Computed values

1. an O vacancy in amorphous In-Zn oxide (In:Zn = 1:2), 156-atom sample no. 2: HSE06 (relaxed in HSE06) (remark: a learned potential made the glass; not checked against measurements; corrected for the glass's own relaxation) minimax barrier for long-range diffusion starting at the lowest-energy site, charge state +2 1.15 eV
2. H at an interstitial site in amorphous InGaZnO<sub>4</sub> formed by cooling at 270 K/ps, 168-atom sample no. 5: DFT-HSE06 (remark: a learned potential made the glass; the activation energy is too high, to judge by measurements; the highest saddle's energy is only estimated) minimax barrier for long-range diffusion starting at the lowest-energy site, charge state +1 1.13 eV
3. O-site vacancy in amorphous quaternary In–Ga–Zn–O, In:Ga:Zn = 2:3:1, 174-atom sample no. 2: HSE06 (relaxed in HSE06) (remark: a learned potential made the glass; not checked against measurements; corrected for the glass's own relaxation) minimax barrier for long-range diffusion starting at the lowest-energy site, charge state +2 1.88 eV
4. O-site vacancy in amorphous quaternary In–Ga–Zn–O, In:Ga:Zn = 1:2:1, 171-atom sample no. 2: DFT-r2SCAN (remark: a learned potential made the glass; not checked against measurements; corrected for the glass's own relaxation) minimax barrier for long-range diffusion starting at the lowest-energy site, charge state +2 1.27 eV
5. H_i defect in amorphous Ga-Zn oxide, cation ratio Ga:Zn = 1:5, 150-atom sample no. 5: DFT-r2SCAN (remark: a learned potential made the glass; the activation energy is too high, to judge by measurements) minimax barrier for long-range diffusion starting at the lowest-energy site, charge state +1 1.26 eV
6. O-site vacancy in amorphous quaternary In–Ga–Zn–O, In:Ga:Zn = 10:1:1, 177-atom sample no. 7: HISS (remark: a learned potential made the glass; not checked against measurements; the highest saddle's energy is only estimated; corrected for the glass's own relaxation) minimax barrier for long-range diffusion starting at the lowest-energy site, charge state +2 1.30 eV
7. H_i defect in amorphous In-Ga oxide, cation ratio In:Ga = 1:5, 180-atom sample no. 5: DFT-r2SCAN (remark: a learned potential made the glass; the activation energy is too high, to judge by measurements) minimax barrier for long-range diffusion starting at the lowest-energy site, charge state +1 1.30 eV
8. O vacancy in amorphous Ga–Zn–O with a cation ratio Ga:Zn of 1:1, mean over samples: DFT-r2SCAN (remark: a learned potential made the glass; not checked against measurements) minimax barrier for long-range diffusion starting at the lowest-energy site, charge state +2 1.76 eV
9. an O vacancy in amorphous In-Ga-Zn oxide (In:Ga:Zn = 3:2:1), 174-atom sample no. 2: DFT-HSE06 (remark: a learned potential made the glass; not checked against measurements; the highest saddle's energy is only estimated; corrected for the glass's own relaxation) minimax barrier for long-range diffusion starting at the lowest-energy site, charge state +2 1.46 eV
10. H at an interstitial site in amorphous In-Ga-Zn oxide (In:Ga:Zn = 1:3:6 at. ratio), 154-atom sample no. 4: DD-PBE0 (remark: a learned potential made the glass; the activation energy is too high, to judge by measurements) minimax barrier for long-range diffusion starting at the lowest-energy site, charge state +1 1.21 eV
11. an O vacancy in amorphous In-Ga-Zn oxide (In:Ga:Zn = 5:1:6), 162-atom sample no. 3: DFT-r2SCAN (remark: a learned potential made the glass; not checked against measurements; corrected for the glass's own relaxation) minimax barrier for long-range diffusion starting at the lowest-energy site, charge state +2 1.46 eV
12. V_O defect in amorphous Ga<sub>2</sub>O<sub>3</sub>, 180-atom sample no. 7: DFT-r2SCAN (remark: a learned potential made the glass; not checked against measurements; corrected for the glass's own relaxation) minimax barrier for long-range diffusion starting at the lowest-energy site, charge state +2 1.51 eV
13. an O vacancy in amorphous In-Ga oxide (In:Ga = 1:1), 180-atom sample no. 6: HSE06 (relaxed in HSE06) (remark: a learned potential made the glass; not checked against measurements) minimax barrier for long-range diffusion starting at the lowest-energy site, charge state +2 1.49 eV
14. H_i defect in amorphous In-Ga oxide, cation ratio In:Ga = 3:1, 180-atom sample no. 6: DD-PBE0 (remark: a learned potential made the glass; the activation energy is too high, to judge by measurements) minimax barrier for long-range diffusion starting at the lowest-energy site, charge state +1 1.06 eV
15. H at an interstitial site in amorphous In-Ga-Zn oxide (In:Ga:Zn = 4:1:1 at. ratio), 174-atom sample no. 1: DD-PBE0 (remark: a learned potential made the glass; the activation energy is too high, to judge by measurements) minimax barrier for long-range diffusion starting at the lowest-energy site, charge state +1 1.69 eV
16. H at an interstitial site in amorphous In-Ga-Zn oxide (In:Ga:Zn = 2:2:1 at. ratio), 168-atom sample no. 1: DD-PBE0 (remark: a learned potential made the glass; the activation energy is too high, to judge by measurements) minimax barrier for long-range diffusion starting at the lowest-energy site, charge state +1 1.41 eV
17. O-site vacancy in amorphous quaternary In–Ga–Zn–O, In:Ga:Zn = 3:1:1, 168-atom sample no. 6: HISS (remark: a learned potential made the glass; not checked against measurements) minimax barrier for long-range diffusion starting at the lowest-energy site, charge state +2 1.95 eV
18. O-site vacancy in amorphous quaternary In–Ga–Zn–O, In:Ga:Zn = 4:2:3, 168-atom sample no. 4: HISS (remark: a learned potential made the glass; not checked against measurements) minimax barrier for long-range diffusion starting at the lowest-energy site, charge state +2 1.47 eV
19. interstitial H in amorphous In-Ga-Zn oxide (In:Ga:Zn = 5:1:3), mean over samples: DD-PBE0 (remark: a learned potential made the glass; the activation energy is too high, to judge by measurements) minimax barrier for long-range diffusion starting at the lowest-energy site, charge state +1 1.53 eV
20. O-site vacancy in amorphous quaternary In–Ga–Zn–O, In:Ga:Zn = 2:1:2, 161-atom sample no. 4: HSE06 (relaxed in HSE06) (remark: a learned potential made the glass; not checked against measurements; corrected for the glass's own relaxation) minimax barrier for long-range diffusion starting at the lowest-energy site, charge state +2 1.45 eV
21. H_i defect in amorphous In-Zn oxide, cation ratio In:Zn = 1:1, 162-atom sample no. 7: DFT-HSE06 (remark: a learned potential made the glass; the activation energy is too high, to judge by measurements) minimax barrier for long-range diffusion starting at the lowest-energy site, charge state +1 1.18 eV
22. O-site vacancy in amorphous quaternary In–Ga–Zn–O, In:Ga:Zn = 2:1:3, 162-atom sample no. 3: HSE06 (relaxed in HSE06) (remark: a learned potential made the glass; not checked against measurements; a lower path may be missing) minimax barrier for long-range diffusion starting at the lowest-energy site, charge state +2 1.43 eV
23. H at an interstitial site in amorphous In-Ga-Zn oxide (In:Ga:Zn = 1:1:2 at. ratio), 162-atom sample no. 4: DD-PBE0 (remark: a learned potential made the glass; the activation energy is too high, to judge by measurements) minimax barrier for long-range diffusion starting at the lowest-energy site, charge state +1 1.56 eV
24. O-site vacancy in amorphous quaternary In–Ga–Zn–O, In:Ga:Zn = 2:1:1, 171-atom sample no. 1: DFT-r2SCAN (remark: a learned potential made the glass; not checked against measurements; corrected for the glass's own relaxation) minimax barrier for long-range diffusion starting at the lowest-energy site, charge state +2 1.48 eV